CCH$_2$CHCC* + O* → CCHCHCC* + OH* step on the (100) surface of Ir by harmonic transition-state theory on r²SCAN+rVV10//rev-vdW-DF2 (remark: the same calculation in rev-vdW-DF2 missed its lab check on barriers) -> log10 of the forward rate constant in s⁻¹ (200 °C, per site at unit coverages) -0.5, log10 of the forward rate constant in s⁻¹ (300 °C, per site at unit coverages) 1.9, log10 of the forward rate constant in s⁻¹ (400 °C, per site at unit coverages) 3.6, log10 of the backward rate constant in s⁻¹ (300 °C, per site at unit coverages) -0.8
reaction Ru(acac)2(CO)2* + H* → Ru(acac)(CO)2* + Hacac* on Ru(0001), Hacac: acetylacetone (enol), acac: acetylacetonate by harmonic transition-state theory on RPBE//rev-vdW-DF2 (remark: a lower path, on which other bonds change too, may exist; an H atom lies under the surface at this top, so a lower path may exist; only an estimate, as no saddle converged) -> log10 of the forward rate constant in s⁻¹ (200 °C, per site at unit coverages) 4.5, log10 of the forward rate constant in s⁻¹ (300 °C, per site at unit coverages) 6.3, log10 of the forward rate constant in s⁻¹ (400 °C, per site at unit coverages) 7.5
the reaction Rh(acac)(cod)* → Rh(cod)* + acac* on Rh(211), acac: acetylacetonate, cod: 1,5-cyclooctadiene by harmonic transition-state theory on RPBE//rev-vdW-DF2 (remark: the barrier may be too low, as DFT didn't follow the whole path) -> log10 of the forward rate constant in s⁻¹ (200 °C) 9.7, log10 of the forward rate constant in s⁻¹ (300 °C) 10.1, log10 of the forward rate constant in s⁻¹ (400 °C) 10.5, log10 of the backward rate constant in s⁻¹ (300 °C, per site at unit coverages) -1.9, log10 of the reaction probability per collision from the gas (300 °C) -7.1
bond-breaking step that turns adsorbed CH$_3$CH$_2$CH$_2$CH into adsorbed CH$_3$CH$_2$CH$_2$C plus hydrogen adatom on Co/Si-terminated CoSi$_2$(110) by harmonic transition-state theory on RPBE//rev-vdW-DF2 -> log10 of the forward rate constant in s⁻¹ (200 °C) 0.3, log10 of the forward rate constant in s⁻¹ (300 °C) 2.6, log10 of the forward rate constant in s⁻¹ (400 °C) 4.2, log10 of the backward rate constant in s⁻¹ (300 °C, per site at unit coverages) 4.0
I atom transfer from adsorbed AlClI$_3$ to the Al-terminated NiAl(100) surface, leaving AlClI$_2$* by harmonic transition-state theory on r²SCAN+rVV10//rev-vdW-DF2 (remark: the same calculation in rev-vdW-DF2 missed its lab check on barriers; an adsorbate has partly split) -> log10 of the forward rate constant in s⁻¹ (200 °C) 11.6, log10 of the forward rate constant in s⁻¹ (300 °C) 11.7, log10 of the forward rate constant in s⁻¹ (400 °C) 11.8
the reaction Hf(N(CH3)2)3(Cp)* → Hf(CH3NCH2)(N(CH3)2)2(Cp)* + H* on Si-terminated HfSi(210) (axes b < c < a) by harmonic transition-state theory on optB88-vdW//rev-vdW-DF2 (remark: the same calculation in rev-vdW-DF2 missed its lab check on barriers; DFT didn't follow the whole path) -> log10 of the forward rate constant in s⁻¹ (200 °C) 3.6, log10 of the forward rate constant in s⁻¹ (300 °C) 5.1, log10 of the forward rate constant in s⁻¹ (400 °C) 6.1, log10 of the backward rate constant in s⁻¹ (300 °C, per site at unit coverages) 3.1, log10 of the reaction probability per collision from the gas (300 °C) -0.8
elementary step CH$_3$CH* → CH$_2$CH* + H* on D0₂₃-type ZrAl$_3$(110) with Al termination by harmonic transition-state theory on rev-vdW-DF2 (remark: this method missed its lab check on barriers) -> log10 of the forward rate constant in s⁻¹ (200 °C) 0.8, log10 of the forward rate constant in s⁻¹ (300 °C) 2.9, log10 of the forward rate constant in s⁻¹ (400 °C) 4.4, log10 of the backward rate constant in s⁻¹ (300 °C, per site at unit coverages) 6.2
reaction Ta(N(CH3)2)5(NH2)* + H* → Ta(N(CH3)2)4(NH2)* + HN(CH3)2* on N-terminated ε-TaN(10-11) by harmonic transition-state theory on rev-vdW-DF2 (remark: this method missed its lab check on barriers; only an estimate, as no saddle converged) -> log10 of the forward rate constant in s⁻¹ (200 °C, per site at unit coverages) 9.3, log10 of the forward rate constant in s⁻¹ (300 °C, per site at unit coverages) 10.2, log10 of the forward rate constant in s⁻¹ (400 °C, per site at unit coverages) 10.9, log10 of the backward rate constant in s⁻¹ (300 °C, per site at unit coverages) -5.6